Computed values

At the MS0 level, rhombohedral potassium metaniobate [R3m] (remark: doubtful) shows a harmonic mean of the directional hole effective masses of 1.735 m_0.
According to r²SCAN-L, NaYbSe2 [P63/mmc] has a harmonic mean of the directional hole effective masses of 0.491 m_0.
According to r²SCAN, BaLaCuS3 [P21/m] (remark: doubtful) has a harmonic mean of the directional hole effective masses of 1.645 m_0.
According to PBEsol, scheelite-type yttrium orthotantalate (remark: doubtful) has a harmonic mean of the directional hole effective masses of 1.922 m_0.
According to PBEsol, BaZnBiH [P3m1] has a harmonic mean of the directional hole effective masses of 0.073 m_0.
According to PBEsol, LiNaNb2Se6 [Amm2] has a harmonic mean of the directional hole effective masses of 0.644 m_0.
At the rSCAN level, In4P2AsSb [I-4] shows a harmonic mean of the directional hole effective masses of 0.086 m_0.
According to TM, CaMgSbH [P-6m2] (remark: doubtful) has a harmonic mean of the directional hole effective masses of 0.315 m_0.
At the r²SCAN level, Si2Ge2N4SO [Cm] (1 + 1 superlattice) shows a harmonic mean of the directional hole effective masses of 2.088 m_0.
At the HSE06 level, SrMg2AsP [Cmme] (2 + 2 superlattice) (remark: doubtful) shows a harmonic mean of the directional hole effective masses of 0.471 m_0.
At the HLE17 level, hafnium zirconate [P21] (2 + 2 superlattice) (remark: doubtful) shows a harmonic mean of the directional hole effective masses of 2.815 m_0.
At the r²SCAN level, Mg2Zn2S2SeTe [Pmm2] (1 + 1 superlattice) shows a harmonic mean of the directional hole effective masses of 0.627 m_0.
According to HSE06, BaMgO4 [C2] has a harmonic mean of the directional hole effective masses of 2.332 m_0.
According to GAM, Ba2OTe [P4/nmm] has a harmonic mean of the directional hole effective masses of 0.750 m_0.
At the r²SCAN level, SnGeSTe [R3m] (remark: doubtful) shows a harmonic mean of the directional hole effective masses of 0.307 m_0.
At the r²SCAN level, LuBiO4 [C2/c] shows a harmonic mean of the directional hole effective masses of 2.967 m_0.